DFT results

crystal & symmetry & system & theory & remark & result & measured \\
\hline
PtCuLa4Ba2O10 & Cmmm, #65 & - & DFT-HSE06 & - & calculated least direct gap 3.31 eV; density 7.47 g/cm³; energy above competing phases 6 meV/atom & - \\
Fe8TaZr3 & R3m, #160 & - & DFT-r2SCAN & - & volume 14.5 Å³/atom & - \\
double perovskite ReBa2NaO6 & - & - & DD-RSH-CAM & - & calculated band gap by DD-RSH-CAM 4.47 eV & - \\
GaSb-I & - & - & r2SCAN+rVV10 & - & density 5.59 g/cm³; cohesive energy 3.12 eV/atom & density = 5.6137 g/cm³ (single crystal, 298 K), cohesive energy = 138.4 kcal/mol (sphalerite, heat of atomization from formation and evaporation heats) \\
CrSnAsO6 & P312 & - & r2SCAN+U & - & bulk modulus 222 GPa & - \\
In3Ir2(11-20) surface & P-3m1, #164 & - & DFT-r2SCAN & - & work function 4.57 eV & - \\
PKU-5 (Al4B6O15) & - & interstitial H & r2SCAN, against HSE06's band edges & - & defect's donor level, below the conduction-band bottom 3.84 eV; defect's deepest level, from the nearer band edge 3.84 eV; defect's acceptor level, above the valence-band top 3.93 eV; formation energy of interstitial H⁺ at the valence-band top -2.02 eV & - \\
Ba6Cd2In & Fmmm & - & DFT (LDA) & - & bulk modulus 17 GPa & - \\
Ta11HfSi24(11-2) surface & C2, #5 & - & DFT-r2SCAN & - & surface energy 2.06 J/m2 & - \\
LaOS & Cmce & (100) surface & r2SCAN+rVV10 & - & ionization energy 5.59 eV & - \\
Mo7WBr16Cl8 & Cm, #8 & - & r2SCAN+U+rVV10 & - & net magnetic moment 0.00 μB/atom & - \\
MgBaO2 & P3121, #152 & hydrogen interstitial & the study of a defect (r2SCAN, against HSE06's band edges) & - & defect's formation energy in mid-gap, under the growth that favours it 0.87 eV & - \\
ZnNa2I4 & Pnma, #62 & - & G0W0 with spin-orbit coupling & - & calculated band gap 5.19 eV & - \\
TaMoB & Cmcm & (111) surface & DFT-r2SCAN & on (111), with the saddle 0.47 eV below the gas & barrier to splitting gaseous H2O in r2SCAN 0.00 eV & - \\
IrCu2O6 & Pnnm, #58 & - & DFT-r2SCAN & - & shear modulus 60 GPa; Young's modulus 154 GPa & - \\
WLa6O12 & R-3, #148 & - & G0W0@r2SCAN (with r2SCAN's spin-orbit coupling added) & - & calculated least direct gap by G0W0 with spin-orbit coupling 4.95 eV; calculated excess of the least direct gap over the band gap by G0W0 with spin-orbit coupling 0.00 eV & - \\